| Crystal | Space group | Case | Functional | Remark | Result |
|---|---|---|---|---|---|
| hexagonal Zr | P6₃/mmc | vacancy-mediated vanadium diffusion, substitutional on the Zr site, paired with V_Zr | optB86b-vdW on r²SCAN geometries | not checked against measurements | migration barrier (within the (001) plane) 0.66 eV; upper bound on the migration barrier (in all three dimensions) 0.73 eV; top of the highest hop in which the guest moves (above the lowest guest-vacancy pair) 0.66 eV; solute-vacancy binding energy (positive if they attract) 0.03 eV |
| single Ni atom adsorbed on the Cu(111) surface at a biaxial tensile strain of 3% | - | - | r²SCAN+rVV10 | this method missed its lab check on metal adatoms | adsorption energy from the free atom (negative if bound) -3.104 eV |
| amorphous indium gallium oxide with an atomic In:Ga ratio of 1:2 | - | O atom (bonded to 2 In and 1 Ga at 1.82 to 2.12 Å), quenched, defect-free, sample ID 6 | LAK on r²SCAN geometries | such values missed their lab check; a learned potential made the glass | quadrupole coupling C_Q of ¹⁷O 4.64 MHz |
| initially bare amorphous HfO2, then modified (O replaced by 2 Br: 2.5 per nm²) | - | recoil ejection of Hf from the surface, kick along the outward normal to the Hf atom, which has 3 Hf-O and 4 Hf-Br bonds to the surface and lies 1.62 Å below the highest atom, 1.19 nm² cell at 0 K, one trajectory after a recoil of 12.24 eV, the departing fragment being the kicked atoms with any ligands that hung on them, less any that have broken away | r²SCAN molecular dynamics | may be off, as the trajectory didn't conserve energy well; a learned potential made the glass | kinetic energy of the departing fragment along the normal (at 15.48 fs) 10.09 eV; kinetic energy of the departing fragment along the normal (at 32.93 fs) 6.19 eV; kinetic energy of the departing fragment along the normal (at 53.93 fs) 3.14 eV; kinetic energy of the departing fragment along the normal (at 86.93 fs) 1.29 eV; kinetic energy of the departing fragment along the normal (at 143.93 fs) 0.33 eV; kinetic energy of the departing fragment along the normal (at 275.92 fs) 0.74 eV |
| Mo(110) (clean) | - | band of the O-C stretch of CH3 bonded to O (one mode per cell) at the reacting site before the step OMe* → O* + CH3* (earlier: OMe is adsorbed alone), supercell cross-section 1.1 nm² | DFT (PBEsol) | not checked against measurements | infrared intensity (per cell, field normal to the surface) 41 km/mol |
| product complex of the gas-phase ligand exchange Ir(Me-amd)(CO)2 + Al(CH3)3 → Ir(CH3)(CO)2 + Al(Me-amd)(CH3)2 | - | singlet; Me-amd: N,N'-dimethylacetamidinate | ωB97X-D3(BJ) | - | Ir-N distance (bond that the reaction breaks) 2.08 Å; Ir-N Mayer bond order (bond that the reaction breaks) 0.47; Al-C distance (bond that the reaction breaks) 3.27 Å; Al-C Mayer bond order (bond that the reaction breaks) 0.06; Ir-C distance (bond that the reaction forms) 2.10 Å; Ir-C Mayer bond order (bond that the reaction forms) 0.90 |
| gas-phase protolysis Ni(CH2CHCH2)Cp + H2O2 → Ni(OOH)Cp + CH3CHCH2 | - | - | r²SCAN-D4//ωB97X-D3(BJ) | the same calculation in ωB97M-V missed its lab check on transition metals' reaction enthalpies | reaction enthalpy at 298 K 31.4 kJ/mol |
| gaseous GeMe3(OSiMe3) | - | name: trimethyl(trimethylsiloxy)germane | binary-encounter-Bethe (BEB) theory on Hartree-Fock orbitals with an ωB97M-V threshold | this method missed its lab check | peak total electron-impact ionization cross section 24.8 Å² |
| Si0.5Ge0.5(100), with OH on each dimer's Si and H on its Ge, on alternate sides of the row | - | band of the symmetric Mo-O stretch of O bonded to Mo (one mode per cell) at the reacting site after the step O-H* + MoO2Cl2 → O-MoO2Cl* + HCl, 1.2 nm² cell | r²SCAN+rVV10 | one random arrangement of the alloy; the product may have lower forms | mean length of the stretching bonds 1.698 Å; Cartesian force constant between the bond's two atoms (along the bond) 46.3 eV/Å² |
| clean GaP (001) 2×4 mixed-dimer structure | - | reaction H2O(g) → OH* + H* (dissociative adsorption; OH goes to the Ga atom and H to the P atom) at the two atoms of one dimer (bare Ga and bare P), slab area 2.36 nm² per cell | r²SCAN+rVV10 | - | zero-point correction to the activation barrier (from the adsorbed state) -0.15 eV; zero-point correction to the transition-state energy (relative to the separated reactants) -0.07 eV; zero-point correction to the adsorption energy before reaction 0.08 eV; zero-point correction to the reaction energy (from the separated reactants to the product) -0.01 eV |
| Si₃H₈* → SiH₃SiH₂* + SiH₃* step on MnP-type RhSi(011) (setting b < a < c) with Si termination and 12.6 Si atoms nm⁻² of precoverage | - | cell cross-section 1.58 nm^2 | rev-vdW-DF2 | this method missed its lab check on clean surfaces' barriers; the search may have missed a lower arrangement of the layer | activation barrier from the adsorbed reactant 0.74 eV; reverse activation barrier from the separately adsorbed products 1.73 eV; energy of the transition state relative to the gas-phase reactant 0.15 eV |
| amorphous InGaZnO₄ quenched at 3 K/ps | - | O atom (bonded to 2 Ga and 1 Zn; 2.87 Å from the defect) at interstitial H (charge +1; as a hydroxyl; nearest metals Ga at 2.3 Å, Ga at 2.6 Å, In at 2.8 Å, Zn at 2.9 Å and In at 3.0 Å) | HSE06 on r²SCAN geometries | such values missed their lab check; a learned potential made the glass; includes a lasting rearrangement of the glass; the sign means little, as η is near 1 | quadrupole coupling C_Q of ¹⁷O -5.78 MHz |
| amorphous Ga-Zn oxide (Ga:Zn = 5:1) | - | Ga atom (neighbours O at 1.82, 1.82 and 1.89 Å; H at 1.58 Å; nearest metal Ga at 3.12 Å; 1.58 Å from the defect) at an O vacancy holding two H (charge +2; as one H on metal and a hydroxyl; the missing O was bonded to 3 Ga; nearest metals Ga at 1.8 Å, Ga at 2.0 Å, Ga at 2.2 Å, Ga at 3.1 Å and Zn at 3.6 Å) | r2SCAN meta-GGA | not checked against measurements; a learned potential made the glass; without the cell's charged background, about 0.2 eV higher per unit of positive charge; with the core hole its sign may differ | initial-state Ga 1s binding-energy shift (relative to its element's mean in the defect-free film) 0.36 eV; initial-state Ga 1s binding-energy shift (relative to the same atom without the defect) 0.80 eV |
| amorphous 1:4:1 indium-gallium-zinc oxide | - | O atom (bonded to 1 In, 1 Ga and 1 Zn; 3.09 Å from the defect) at interstitial H (charge -1; as a hydroxyl; nearest metals Ga at 2.3 Å, Zn at 2.6 Å, Ga at 2.6 Å, In at 2.8 Å and Zn at 2.9 Å) | r2SCAN meta-GGA | not checked against measurements; a learned potential made the glass; metals trap two of the electrons, and in HSE06 such forms are almost never as stable as charge +1; includes a lasting rearrangement of the glass; without the cell's charged background, about 0.2 eV higher per unit of positive charge; with the core hole its sign may differ | initial-state O 1s binding-energy shift (relative to its element's mean in the defect-free film) -0.53 eV; initial-state O 1s binding-energy shift (relative to the same atom without the defect) 0.01 eV |
| an O vacancy near the interface of amorphous ZrO2 on amorphous SiO2 | - | 0.6 Å into the amorphous ZrO2 from interface 2, at a site bonded to 1 Si + 2 Zr, Fermi level at the VBM of amorphous ZrO2, against O2 molecules | HISS | one site in one model; includes a wider rearrangement of the stack; not checked against measurements | formation energy (charge 0) 6.55 eV; formation energy (charge -2) 17.67 eV |
| Ge | - | silicon–boron defect pair (SiGe–BGe), at the measured lattice, charge -1, C3v symmetry, atom: the defect's B, with 1 Si and 3 Ge as neighbours | r2SCAN meta-GGA | - | single-atom (Einstein) wavenumber (stiffest axis, with all other atoms held) 542 cm-1; single-atom (Einstein) wavenumber (middle axis, with all other atoms held) 504 cm-1; single-atom (Einstein) wavenumber (softest axis, with all other atoms held) 504 cm-1 |
| a 2-atom Co cluster on α-cristobalite SiO2(101) with 2.4 OSiMe3 and 2.4 OH per nm² | - | lowest form found, unreacted with the surface | rev-vdW-DF2 | the same calculation in r2SCAN+rVV10 missed its lab check; may include a change of the surface itself; an atom lies within the surface; rests on an intact structure that is metastable against reacting with the surface | binding energy per atom against isolated adatoms (positive if bound) 1.26 eV; energy to detach one atom as an isolated adatom 2.51 eV |
| an O vacancy with added 2 H near the interface of Si4O5N2 on Si(001) | - | 1.5 Å into the amorphous Si4O5N2 from interface 1 | HSE06 hybrid DFT | one site in one model; its depth differs with its charge; this method missed its lab check | isotropic Si-29 hyperfine coupling of the atom with the most spin (charge state +1) -705.3 MHz |
| In interstitial near the amorphous Al₂O₃/amorphous InGa₃Zn₂O₈ interface | - | 3.8 Å into the amorphous InGa3Zn2O8 from interface 1, bonded to 5 O at charge +3 | r2SCAN meta-GGA | one site in one model; shallow levels aren't counted; includes a wider rearrangement of the stack; the defect moves or rebonds away from this site | stable charge across the gap of amorphous InGa3Zn2O8 3 e |
| amorphous indium gallium oxide with an atomic In:Ga ratio of 3:1 | - | Ga atom (neighbours O at 1.84, 1.87, 1.91, 2.01 and 2.10 Å; nearest metal In at 3.04 Å; 2.38 Å from the defect) at an O vacancy (charge +2; the missing O was bonded to 3 In and 1 Ga; nearest metals In at 2.1 Å, Ga at 2.4 Å, In at 2.5 Å, In at 2.7 Å and Ga at 3.3 Å) | r2SCAN meta-GGA | such values missed their lab check; a learned potential made the glass | quadrupole coupling C_Q of ⁷¹Ga -18.2 MHz; field-gradient asymmetry η 0.57 |
| cubic HfN | Fm3̄m | chromium in an interstitial position (Crᵢ) | optB86b-vdW on r²SCAN geometries | not checked against measurements | solution energy (against bulk Cr) 8.04 eV |
| pre-reactive complex for gas-phase ligand exchange between ScHBr₂ and AlH₃ to form ScH₂Br and AlH₂Br | - | calculated as a singlet | PBE0-D3(BJ)//ωB97X-D3(BJ) | not checked against measurements | enthalpy at 298 K relative to the separated reactants -191.1 kJ/mol |
| N replacing O, with added H, close to the interface of the a-SiO₂/a-InGaZnO₄ heterostructure, model no. 2 | - | in the amorphous InGaZnO₄, 6.4 Å away from interface 1 | r2SCAN meta-GGA | one site in one model; its depth differs with its charge; not checked against measurements | binding energy (positive if bound) relative to interstitial H 5.0 Å into the amorphous InGaZnO4 (Fermi level at mid-gap of amorphous InGaZnO4) 0.43 eV; binding energy (positive if bound) relative to interstitial H 5.0 Å into the amorphous InGaZnO4 (Fermi level at the CBM of amorphous InGaZnO4) 0.43 eV |
| first transition state in the wet etching of SiGe by F⁻(aq), modeled as Si-Ge bond breaking in the SiH₂(OH)-Ge(SiH₃)₃ cluster | - | 3 further explicit waters, etchant at 1 mol/L, associative path; at this point: Si-F forms | ωB97M-V/SMD//B3LYP-D4 | - | Si-F Wiberg bond order (forming bond) 0.20 |
| reaction Al(C2H5)(hfac)* → Al(C2H5)* + hfac* on Al/Cu-terminated θ-CuAl2(101) | - | hfac: hexafluoroacetylacetonate | harmonic transition-state theory on RPBE//rev-vdW-DF2 | the surface itself rearranges | log10 of the forward rate constant in s⁻¹ (200 °C) 0.5; log10 of the forward rate constant in s⁻¹ (300 °C) 2.8; log10 of the forward rate constant in s⁻¹ (400 °C) 4.4; log10 of the backward rate constant in s⁻¹ (300 °C, per site at unit coverages) 12.3 |
| bare Au(111) | - | ordered monolayer of the alcohol C18H38O (R-OH → RO* + ½ H2, R = octadecyl) | r²SCAN+rVV10 on rev-vdW-DF2 geometries | not checked against measurements; without the herringbone reconstruction; a small difference, which magnifies errors | reaction energy per added molecule (on going from 3.92 to 4.58 per nm², negative if favourable) -0.8 eV; reaction energy per added molecule (on going from 4.58 to 5.49 per nm², negative if favourable) -0.6 eV |
| wurtzite BeO | - | boron–boron defect pair (BBe–BBe), lowest formation energy configuration for each q | DD-r²SCAN | not checked against measurements | relaxation volume (charge 0) 2.3 Å³; slope of the formation energy with tensile biaxial strain in the (001) plane (charge 0) -79 meV/%; slope of the formation energy with tensile strain under uniaxial stress along [100] (charge 0, minimum over orientations) -183 meV/%; slope of the formation energy with tensile strain under uniaxial stress along [100] (charge 0, maximum over orientations) 81 meV/% |
| the gas-phase dissociative electron attachment e⁻ + Hf(OMe)3(OSiMe3) → Hf(OMe)3 + OSiMe3⁻ | - | - | PBE0-D3(BJ)//ωB97X-D3(BJ) | not checked against measurements | thermochemical threshold energy at 0 K 3.04 eV |
| a shorted capacitor of wurtzite Zn0.67Mg0.33O (0001) between Al-ended CoAl(001) electrodes | - | 8 cation planes thick, ordered alloy with zigzag chains of the rarer cation, CsCl-type CoAl strained to fit the film, single domain | LDA on r²SCAN+rVV10 geometries | the same calculation in HSE06 missed its lab check; an interface reacted; sensitive to the k-mesh; carriers spilled into the film in r2SCAN+rVV10, so barriers and fields reflect a pinned band edge, not the interface | electron barrier (interface that the polarization points away from) -0.47 eV; electron barrier (interface that the polarization points toward) -0.69 eV; hole barrier (interface that the polarization points away from) 2.14 eV; hole barrier (interface that the polarization points toward) 2.35 eV |
| bare TiN(100) | - | surface Ti atom (bonded to 5 N, and to Cl of the adsorbate; 0.1 Å below the adsorbate-free surface's top heavy atom; one of 3 alike) beside the adsorbed product of the step AlCl3 → AlCl2* + Cl*, coverage 0.86 per nm² | PBEsol ΔSCF on r²SCAN+rVV10 geometries | its lab check passed, but had no case like this; its calibration, in a metal, may not carry over; the product may have lower forms | core-level Ti 2p3/2 binding energy (from the Fermi level, calibrated to one measured line) 454.89 eV |
| orthorhombic IrSi | Pnma | isolated 1.66 nm thick (101) slab, 24 atomic layers thick, terminated on each side by Ir 0.21 Å above the next Si plane before relaxation, current in the [101̄] direction at 300 K | PBEsol on rescaled r²SCAN geometries | not checked against measurements; functionals differ widely on its moments | ballistic conductance per width 4.95 G₀/nm; ballistic conductance per cross-sectional area 0.231 ×10¹⁵ S/m²; ratio to the bulk's ballistic conductance per area 0.852; ratio to the bulk's conductivity (at the same constant relaxation time) 0.677 |
| hexagonal NbB₂ | P6/mmm | chlorine in an interstitial position (Clᵢ), at 1 bar Cl₂, assuming no compound formation | PBEsol on rescaled r²SCAN geometries | not checked against measurements; the real crystal is probably full of vacancies, unlike this ideal one; the small cell strains the interstitial, raising its energy | log10 of the solubility in Cl atoms per host atom (100 °C) -154.9; log10 of the solubility in Cl atoms per host atom (400 °C) -88.1; log10 of the solubility in Cl atoms per host atom (800 °C) -57.1 |